Calculated properties

r2SCAN gives an O atom (bonded to 3 In; 3.56 Å from the defect) at interstitial H (charge -1; as H on metal; nearest metals In at 1.8 Å, In at 2.0 Å, Ga at 2.9 Å, In at 3.1 Å and In at 3.3 Å) in amorphous InGaO_x (In/Ga = 3/1) (remark: not checked against measurements; a learned potential made the glass; usually not the lowest form at this charge; without the cell's charged background, about 0.2 eV higher per unit of positive charge; with the core hole its sign may differ) an initial-state O 1s binding energy relative to the average for oxygen in the defect-free film of -0.26 eV and an initial-state oxygen 1s core-electron binding energy minus that of the same atom without the defect of -0.02 eV.

r2SCAN predicts that an O atom (bonded to 1 In and 2 Ga; 3.31 Å from the defect) (the higher in shift of 2 such) at interstitial H (charge -1; as a hydroxyl; nearest metals Ga at 2.4 Å, Ga at 2.5 Å, In at 2.6 Å, Ga at 2.8 Å and In at 3.2 Å) in amorphous In-Ga-Zn oxide (In:Ga:Zn = 2:3:1) (remark: not checked against measurements; a learned potential made the glass; the structure isn't a minimum in HSE06; metals trap two of the electrons, and in HSE06 such forms are almost never as stable as charge +1; without the cell's charged background, about 0.2 eV higher per unit of positive charge; with the core hole its sign may differ) has an initial-state O 1s binding energy relative to the average for oxygen in the defect-free film of 0.38 eV and an initial-state oxygen 1s core-electron binding energy minus that of the same atom without the defect of 0.08 eV.

r2SCAN gives an O atom (bonded to 1 Ga and 3 Zn; 3.11 Å from the defect) at interstitial H (charge +1; as a hydroxyl; nearest metals Ga at 2.4 Å, In at 2.6 Å, Zn at 2.9 Å, In at 3.1 Å and In at 3.2 Å) in amorphous In-Ga-Zn oxide (In:Ga:Zn = 5:1:6) (remark: not checked against measurements; a learned potential made the glass; without the cell's charged background, about 0.2 eV higher per unit of positive charge; with the core hole its sign may differ) an initial-state O 1s binding energy relative to the average for oxygen in the defect-free film of 0.41 eV and an initial-state oxygen 1s core-electron binding energy minus that of the same atom without the defect of -0.34 eV.

r2SCAN gives an O atom (bonded to 3 Ga; 3.75 Å from the defect) at an O vacancy with one H 3.0 Å away (charge -1; as H on metal; the missing O was bonded to 3 Ga; the metals nearest to the vacant site are Ga at 1.5 Å, Ga at 1.8 Å, Ga at 2.3 Å, Ga at 3.2 Å and Ga at 3.5 Å) in amorphous Ga2O3 (remark: not checked against measurements; a learned potential made the glass; metals trap two of the electrons; without the cell's charged background, about 0.2 eV higher per unit of positive charge; with the core hole its sign may differ) an initial-state O 1s binding energy relative to the average for oxygen in the defect-free film of -0.19 eV and an initial-state oxygen 1s core-electron binding energy minus that of the same atom without the defect of 0.11 eV.

r2SCAN gives an O atom (neighbours Ga at 1.86 Å (which has 4 O), Zn at 2.07 Å (5 O), Zn at 2.09 Å (4 O), In at 2.25 Å (5 O)) in amorphous In-Ga-Zn oxide (In:Ga:Zn = 1:1:4) (defect-free, quenched sample 5) (remark: not checked against measurements; a learned potential made the glass) an initial-state O 1s binding energy relative to the average for oxygen in the defect-free film of 0.05 eV.

r2SCAN gives an O atom (bonded to 1 Ga and 2 Zn; 2.93 Å from the defect) at interstitial H (charge -1; as a hydroxyl; nearest metals Zn at 2.4 Å, Zn at 2.5 Å, Zn at 2.5 Å, Zn at 2.8 Å and Zn at 3.1 Å) in amorphous GaZnO_x (Ga/Zn = 1/5) (remark: not checked against measurements; a learned potential made the glass; it may ionize in a larger cell; metals trap two of the electrons, and in HSE06 such forms are almost never as stable as charge +1; without the cell's charged background, about 0.2 eV higher per unit of positive charge; with the core hole its sign may differ) an initial-state O 1s binding energy relative to the average for oxygen in the defect-free film of -0.28 eV and an initial-state oxygen 1s core-electron binding energy minus that of the same atom without the defect of 0.05 eV.

r2SCAN predicts that an O atom (bonded to 4 Zn; 2.89 Å from the defect) at an O vacancy holding two H (charge 0; as two H on metals; the missing O was bonded to 4 Zn; nearest metals Zn at 1.7 Å, Zn at 2.0 Å, Zn at 2.5 Å, Zn at 3.1 Å and Zn at 3.4 Å) in amorphous InZnO_x (In/Zn = 1/3) (remark: not checked against measurements; a learned potential made the glass; includes a lasting rearrangement of the glass; with the core hole its sign may differ) has an initial-state O 1s binding energy relative to the average for oxygen in the defect-free film of 0.35 eV and an initial-state oxygen 1s core-electron binding energy minus that of the same atom without the defect of 0.00 eV.

r2SCAN gives an O atom (bonded to 3 In and 1 Zn; 3.85 Å from the defect) at an O vacancy holding one H (charge -1; as H on metal; the missing O was bonded to 4 In; nearest metals In at 2.0 Å, In at 2.0 Å, In at 2.5 Å, In at 2.5 Å and Zn at 3.4 Å) in amorphous In-Ga-Zn-O (In:Ga:Zn = 10:1:1) (remark: not checked against measurements; a learned potential made the glass; it may ionize in a larger cell; metals trap two of the electrons, and in HSE06 such forms are almost never as stable as charge +1; without the cell's charged background, about 0.2 eV higher per unit of positive charge; with the core hole its sign may differ) an initial-state O 1s binding energy relative to the average for oxygen in the defect-free film of -0.48 eV and an initial-state oxygen 1s core-electron binding energy minus that of the same atom without the defect of 0.04 eV.

r2SCAN gives an O atom (bonded to 4 In; 3.87 Å from the defect) at interstitial H (charge -1; as a hydroxyl; nearest metals In at 2.5 Å, In at 2.7 Å, In at 2.8 Å, In at 2.9 Å and In at 2.9 Å) in glassy In$_2$O$_3$ (remark: not checked against measurements; a learned potential made the glass; it may ionize in a larger cell; metals trap two of the electrons, and in HSE06 such forms are almost never as stable as charge +1; includes a lasting rearrangement of the glass; without the cell's charged background, about 0.2 eV higher per unit of positive charge; with the core hole its sign may differ) an initial-state O 1s binding energy relative to the average for oxygen in the defect-free film of 0.03 eV and an initial-state oxygen 1s core-electron binding energy minus that of the same atom without the defect of 0.03 eV.

r2SCAN predicts that an O atom (bonded to 3 In and 1 Ga; 3.23 Å from the defect) at an O vacancy holding one H (charge +1; as H on metal; the missing O was bonded to 2 In and 2 Ga; nearest metals Ga at 1.6 Å, In at 2.2 Å, In at 2.3 Å, Ga at 2.6 Å and Ga at 3.6 Å) in amorphous InGaO_x (In/Ga = 1/1) (remark: not checked against measurements; a learned potential made the glass; without the cell's charged background, about 0.2 eV higher per unit of positive charge; with the core hole its sign may differ) has an initial-state O 1s binding energy relative to the average for oxygen in the defect-free film of 0.03 eV and an initial-state oxygen 1s core-electron binding energy minus that of the same atom without the defect of 0.16 eV.

r2SCAN gives an O atom (bonded to 2 In and 2 Ga; to 1 In and 2 Ga without the defect; 3.45 Å from the defect) at an O vacancy (charge +2; the missing O was bonded to 1 In and 2 Ga; nearest metals Ga at 2.6 Å, In at 2.6 Å, Ga at 2.8 Å, Ga at 3.0 Å and Ga at 3.2 Å) in amorphous In-Ga-Zn-O (In:Ga:Zn = 1:4:1) (remark: not checked against measurements; a learned potential made the glass; without the cell's charged background, about 0.2 eV higher per unit of positive charge; with the core hole its sign may differ) an initial-state O 1s binding energy relative to the average for oxygen in the defect-free film of 0.09 eV and an initial-state oxygen 1s core-electron binding energy minus that of the same atom without the defect of 0.40 eV.

r2SCAN gives an O atom (bonded to 3 Ga; to 4 Ga without the defect; 3.03 Å from the defect) at an O vacancy (charge +2; the missing O was bonded to 3 Ga; nearest metals Ga at 2.1 Å, Ga at 2.5 Å, Ga at 2.8 Å, Ga at 3.1 Å and Ga at 3.2 Å) in amorphous InGaO_x (In/Ga = 1/5) (remark: not checked against measurements; a learned potential made the glass; without the cell's charged background, about 0.2 eV higher per unit of positive charge; with the core hole its sign may differ) an initial-state O 1s binding energy relative to the average for oxygen in the defect-free film of 0.15 eV and an initial-state oxygen 1s core-electron binding energy minus that of the same atom without the defect of -0.09 eV.

r2SCAN predicts that an O atom (bonded to 1 In and 3 Zn; 3.94 Å from the defect) at interstitial H (charge -1; as H on metal; nearest metals Zn at 1.7 Å, Zn at 2.0 Å, In at 2.0 Å, In at 2.8 Å and Zn at 3.3 Å) in amorphous InZnO_x (In/Zn = 1/2) (remark: not checked against measurements; a learned potential made the glass; it may ionize in a larger cell; usually not the lowest form at this charge; without the cell's charged background, about 0.2 eV higher per unit of positive charge; with the core hole its sign may differ) has an initial-state O 1s binding energy relative to the average for oxygen in the defect-free film of -0.39 eV and an initial-state oxygen 1s core-electron binding energy minus that of the same atom without the defect of -0.12 eV.

r2SCAN gives an O atom (bonded to 1 Ga and 3 Zn; 3.64 Å from the defect) at interstitial H (charge +1; as a hydroxyl; nearest metals Zn at 2.4 Å, Zn at 2.4 Å, Zn at 2.5 Å, Ga at 2.6 Å and Zn at 2.6 Å) in amorphous In-Ga-Zn oxide (In:Ga:Zn = 1:3:6) (remark: not checked against measurements; a learned potential made the glass; without the cell's charged background, about 0.2 eV higher per unit of positive charge; with the core hole its sign may differ) an initial-state O 1s binding energy relative to the average for oxygen in the defect-free film of 0.22 eV and an initial-state oxygen 1s core-electron binding energy minus that of the same atom without the defect of -0.07 eV.

r2SCAN gives an O atom (bonded to 2 In and 1 Ga; 3.29 Å from the defect) at interstitial H (charge -1; as a hydroxyl; nearest metals In at 2.6 Å, Zn at 2.8 Å, In at 2.8 Å, In at 2.9 Å and In at 3.0 Å) in amorphous In-Ga-Zn oxide (In:Ga:Zn = 3:1:1) (remark: not checked against measurements; a learned potential made the glass; it may ionize in a larger cell; metals trap two of the electrons, and in HSE06 such forms are almost never as stable as charge +1; includes a lasting rearrangement of the glass; without the cell's charged background, about 0.2 eV higher per unit of positive charge; with the core hole its sign may differ) an initial-state O 1s binding energy relative to the average for oxygen in the defect-free film of 0.01 eV and an initial-state oxygen 1s core-electron binding energy minus that of the same atom without the defect of -0.20 eV.

r2SCAN gives an O atom (bonded to 1 In, 1 Ga and 2 Zn; 3.71 Å from the defect) at interstitial H (charge -1; as a hydroxyl; nearest metals Ga at 2.2 Å, Zn at 2.3 Å, In at 2.4 Å, In at 3.0 Å and In at 3.0 Å) in amorphous In-Ga-Zn-O (In:Ga:Zn = 2:1:1) (remark: not checked against measurements; a learned potential made the glass; it may ionize in a larger cell; metals trap two of the electrons, and in HSE06 such forms are almost never as stable as charge +1; without the cell's charged background, about 0.2 eV higher per unit of positive charge; with the core hole its sign may differ) an initial-state O 1s binding energy relative to the average for oxygen in the defect-free film of -0.15 eV and an initial-state oxygen 1s core-electron binding energy minus that of the same atom without the defect of 0.13 eV.